Calculated properties

Compound & System & Functional & Remark & Result \\
\hline
low-density non-crystalline InGaZnO$_4$ (mass density 5.24 g/cm³) & 24 Ga atoms, defect-free quenched configuration #4 & r2SCAN & not checked against measurements; a learned potential made the glass & Ga 1s XPS binding energy shift from the all-Ga average (initial-state approximation, mean of the 22 sites coordinated to 4 O) 0.01 eV \\
gaseous InCl(NH2) & name: amidochloroindium & ωB97X-D3(BJ) & - & charge on the In atom from Hirshfeld population analysis (HPA) 0.49 e; charge on the Cl atom from Hirshfeld population analysis (HPA) -0.30 e; Hirshfeld charge of the amido ligand -0.19 e; Hirshfeld spin density on In 0.69; Hirshfeld spin density on Cl 0.12; Hirshfeld ρ$_{spin}$(NH2) 0.19 \\
bixbyite In$_2$O$_3$ & Ga–vacancy defect pair (Ga$_{\mathrm{In}}$–V$_{\mathrm{In}}$), charge 0, spin 1/2, on the In site with 6 O at a mean 2.19 Å and the In site with 6 O at a mean 2.19 Å, about C1 symmetry, nucleus: O with 1 O at 1.31 Å and 2 In at 2.45 to 2.49 Å, with the most spin & r2SCAN on HSE06 geometries & - & spin-up minus spin-down electron count in the atom's Voronoi cell 0.482 electrons \\
amorphous SiO$_2$ with 4.1×10¹⁴ OH/cm² & reaction O-H* + Al(iBu)3 → O-Al(iBu)2* + isobutane (Al(iBu)3 = triisobutylaluminium), surface cell area 1.45 nm² & r2SCAN+rVV10 & one patch of a glass that a learned potential made; the reference surface relaxed to a lower form; the slab has a lower form & partial charge of the reacting Al atom at the transition state from Bader analysis 2.41 e; partial charge of the reacting C atom at the transition state from Bader analysis -0.66 e \\
clean TiN(100) & reaction Mo(C6H6)2 → C12H11Mo* + H* (by C-H scission, on the surface's metal atoms) at a full inhibitor layer of acetylacetone (enol) (bound by Hacac → C5H7O2* + ½ H2; 3.4 per nm²), surface cell area 1.78 nm² & r2SCAN+rVV10 & not checked against measurements; a structure isn't fully relaxed; from a constrained structure, not a true saddle & ΔE‡ relative to the separated reactants 4.74 eV; E$_{TS}$(inhibited) − E$_{TS}$(uninhibited), each at its best site 4.42 eV \\
Pca2₁ Hf$_{0.5}$Zr$_{0.5}$O$_2$ with 3.12% Be on cation sites, compensated by vacancies on 1.56% of O sites & biaxially strained (-2%) (001) film, one Zr$_{16}$Hf$_{15}$BeO$_{63}$ special quasi-random supercell, monodomain state, direction 1 the long axis and direction 3 the polar axis, with P measured from fluorite & r2SCAN & not checked against measurements; functionals disagree widely & effective d$_{33}$ of a film clamped by its substrate, along the film normal -1.78 pm/V \\
gas-phase reaction SiCl3(NHtBu) → SiCl3(NH2) + Me2C=CH2 & - & r2SCAN-D4//PBE0-D3(BJ) & not checked against measurements & reaction enthalpy at 298 K 64.6 kJ mol⁻¹ \\
cubic GaAs & N–H defect pair (N$_{\mathrm{As}}$–H$_{\mathrm{i}}$), charge +1, atom: As with 4 Ga at 2.38 to 2.49 Å, 3.6 Å from the defect & r2SCAN & - & As Bader charge q (ground state) -0.66 e; shift in the QTAIM atomic charge of As from its value in the defect-free crystal 0.01 e \\